Computed values

cubic La3TiO [Pm-3m] by r²SCAN+rVV10 => net magnetic moment μ 0.00 μB per atom